Computed values

ZrAs₂O₆F₂ (P3̄m1), under 6 GPa | rVV10 (remark: without LO-TO splitting) | maximum zone-center phonon frequency (no LO-TO splitting): 975 1/cm
YAg₄Zn₂ (I4/mmm) | HSE06 hybrid DFT | cell volume per atom: 18.6 Å3/atom